C22H42Cl4N4Pd [C2/m] | r²SCAN + spin-orbit coupling | valence spin splitting: 0.00 meV | valence spin splitting coefficient α: 0.00 eV Å | conduction spin splitting: 0.00 meV | conduction spin splitting coefficient α: 0.00 eV Å
CsKAgBr3 [P21/m] | r²SCAN + spin-orbit coupling | valence spin splitting: 0.00 meV | valence spin splitting coefficient α: 0.00 eV Å | conduction spin splitting: 0.00 meV | conduction spin splitting coefficient α: 0.00 eV Å
Sr3PbTe4 [Pmmm] | r²SCAN + spin-orbit coupling | valence spin splitting: 0.00 meV | valence spin splitting coefficient α: 0.00 eV Å | conduction spin splitting: 0.00 meV | conduction spin splitting coefficient α: 0.00 eV Å
Ba4OI6 [P63mc] | r²SCAN + spin-orbit coupling | valence spin splitting: 0.00 meV | conduction spin splitting: 0.00 meV
lead bismuth oxyiodide [Cmcm] | r²SCAN + spin-orbit coupling | valence spin splitting: 0.00 meV | valence spin splitting coefficient α: 0.00 eV Å | conduction spin splitting: 0.00 meV | conduction spin splitting coefficient α: 0.00 eV Å
MgAg2P2S6 [C2/c] | r²SCAN + spin-orbit coupling | valence spin splitting: 0.00 meV | valence spin splitting coefficient α: 0.00 eV Å | conduction spin splitting: 0.00 meV | conduction spin splitting coefficient α: 0.00 eV Å
K3Mg2SnCl9 [P-3m1] | r²SCAN + spin-orbit coupling | valence spin splitting: 0.00 meV | valence spin splitting coefficient α: 0.00 eV Å | conduction spin splitting: 0.00 meV | conduction spin splitting coefficient α: 0.00 eV Å
LaSnSbO6 [P312] | r²SCAN + spin-orbit coupling | valence spin splitting: 17 meV | conduction spin splitting: 0.00 meV
magnesium titanium tungsten oxide MgTiWO6 [P-31c] | r²SCAN + spin-orbit coupling | valence spin splitting: 0.00 meV | valence spin splitting coefficient α: 0.00 eV Å | conduction spin splitting: 0.00 meV | conduction spin splitting coefficient α: 0.00 eV Å
barium lutetium fluoride BaLuF5 [C2/c] | r²SCAN + spin-orbit coupling | valence spin splitting: 0.00 meV | valence spin splitting coefficient α: 0.00 eV Å | conduction spin splitting: 0.00 meV | conduction spin splitting coefficient α: 0.00 eV Å
Ac2SiI2 [R-3m] | r²SCAN + spin-orbit coupling | valence spin splitting: 0.00 meV | valence spin splitting coefficient α: 0.00 eV Å | conduction spin splitting: 0.00 meV | conduction spin splitting coefficient α: 0.00 eV Å
SrGaF5 [P212121] | r²SCAN + spin-orbit coupling | valence spin splitting: 1 meV | conduction spin splitting: 0.00 meV
sodium plumbate [C2/m] | r²SCAN + spin-orbit coupling | valence spin splitting: 0.00 meV | valence spin splitting coefficient α: 0.00 eV Å | conduction spin splitting: 0.00 meV | conduction spin splitting coefficient α: 0.00 eV Å
PbAlBrCl4 [C2/m] | r²SCAN + spin-orbit coupling | valence spin splitting: 0.00 meV | valence spin splitting coefficient α: 0.00 eV Å | conduction spin splitting: 0.00 meV | conduction spin splitting coefficient α: 0.00 eV Å
AcCs2IO6 [R-3m] | r²SCAN + spin-orbit coupling | valence spin splitting: 0.00 meV | valence spin splitting coefficient α: 0.00 eV Å | conduction spin splitting: 0.00 meV | conduction spin splitting coefficient α: 0.00 eV Å
calcium tantalum oxide Ca3Ta2O8 [I41/a] | r²SCAN + spin-orbit coupling | valence spin splitting: 0.00 meV | valence spin splitting coefficient α: 0.00 eV Å | conduction spin splitting: 0.00 meV | conduction spin splitting coefficient α: 0.00 eV Å